Crystal	Case	Functional	Remark	Lattice thermal conductivity κ_L (300 K, 1e17 defects/cm³) [W/(m K)]	κ_L at 300 K with 1 × 10¹⁸ defects/cm³ [W/(m K)]	Lattice thermal conductivity at 300 K for a defect concentration of 1 × 10¹⁹ cm⁻³ [W/(m K)]	κ_ph (T = 300 K, N_def = 1 × 10²⁰ cm⁻³) [W/(m K)]
β-silicon carbide	Mo_C, charge +2, Mo relaxed off the site, no free-carrier scattering	r2SCAN + T-matrix and Boltzmann transport	this method missed its lab check on dopants that give free carriers; the defect's scattering is probably a little low; may not be converged in the phonon mesh	500	466	344	161